First-principles data

PET-OMat-S (machine-learned potential) run on orthorhombic PbHgSSe in Pmm2 finished: volume = 33.5 Å3/atom